Calculations on RaPdBr₆ in R-3m with r²SCAN yield a hole mass (harmonic mean over directions) of 1.295 m_e.
With PBEsol+U+SOC, we obtain for LuRhH6 in R-3m a hole mass (harmonic mean over directions) of 0.191 m_e.
With r²SCAN, we obtain for Ca3Zn3BiSb2H3 in R3 a hole mass (harmonic mean over directions) of 0.155 m_e, a highest zone-centre vibration of the computed cell of 1382 cm⁻¹ and an energy of mixing from CaZnSbH and CaZnBiH in the P3m1 structure of 0.869 meV/atom.
Calculations on In4S2Te3Se in P1 with PBEsol yield a hole mass (harmonic mean over directions) of 0.230 m_e, a highest zone-centre vibration of the computed cell of 324.1 cm⁻¹ and an energy of mixing from In2STe2 and In2SSe2 in the Imm2 structure of 4.063 meV/atom.
Calculations on In3GaS2Se4 in P1 with PBEsol (remark: doubtful) yield a hole mass (harmonic mean over directions) of 1.145 m_e.
Calculations on BeHg₂Zn₂Se₅ in I-4m2 with r²SCAN+rVV10 yield a hole mass (harmonic mean over directions) of 0.192 m_e.
Calculations on NaKZnS₂ in P3m1 with r²SCAN yield a hole mass (harmonic mean over directions) of 2.060 m_e.
Calculations on AgGaSTe in Cc with r²SCAN yield a hole mass (harmonic mean over directions) of 0.269 m_e and a highest zone-centre vibration of the computed cell of 326.2 cm⁻¹.
With LDA, we obtain for InGa2P2As in I-4m2 a hole mass (harmonic mean over directions) of 0.111 m_e.
With PBEsol, we obtain for LiAgB₂O₄ in I-4 (remark: doubtful) a hole mass (harmonic mean over directions) of 2.198 m_e.
Calculations on LuTaO₄ (lutetium orthotantalate) in I4₁/a with PBEsol yield a hole mass (harmonic mean over directions) of 1.885 m_e and a highest zone-centre vibration of the computed cell of 797.4 cm⁻¹.
With PBEsol, we obtain for Pb5SnSe3Te3 in P3m1 (remark: doubtful: the gap is so narrow that the bands may be inverted) a hole mass (harmonic mean over directions) of 0.084 m_e.
With r²SCAN, we obtain for Ba₆ZrSe₅O₃ in Fmm2 a hole mass (harmonic mean over directions) of 1.433 m_e.
With EV93, we obtain for CsCu2BiCl6 in R-3 (remark: doubtful) a hole mass (harmonic mean over directions) of 3.712 m_e.
Calculations on Mg₂PbSiPAs₃ in P1 with TASK yield a hole mass (harmonic mean over directions) of 0.323 m_e.
Calculations on Cd6ZnSe7 in R3m with r²SCAN yield a hole mass (harmonic mean over directions) of 0.257 m_e.
With LMBJ, we obtain for Cd₆S₅Se in C222 a hole mass (harmonic mean over directions) of 0.524 m_e.
With r²SCAN, we obtain for Ca₂NBr (calcium nitride bromide) in R3m (remark: doubtful) a hole mass (harmonic mean over directions) of 2.993 m_e.
With PBEsol, we obtain for RaBi₂O₆ in P-31m a hole mass (harmonic mean over directions) of 1.879 m_e, a shear modulus (Hill average) of 29.61 GPa, a Young's modulus (Hill average) of 78.22 GPa, an elastic constant C11 of 148.1 GPa and an elastic constant C12 of 80.49 GPa.
Calculations on Ca₅As₇P in Cm with r²SCAN yield a hole mass (harmonic mean over directions) of 0.342 m_e, a highest zone-centre vibration of the computed cell of 382.2 cm⁻¹ and an energy of mixing from Ca5P8 and Ca5As8 in the C2/m structure of -10.79 meV/atom.
Calculations on HfSn3S5Se3 in R3m with mBJ yield a hole mass (harmonic mean over directions) of 0.651 m_e.
With r²SCAN, we obtain for KGaSi in P-6m2 (remark: doubtful) a hole mass (harmonic mean over directions) of 0.172 m_e.
Calculations on Be₂MgHgSe₄ in I-4 with r²SCAN yield a hole mass (harmonic mean over directions) of 0.377 m_e.
Calculations on LaPtBiO6 in P312 with OFR2 (remark: doubtful) yield a hole mass (harmonic mean over directions) of 2.013 m_e.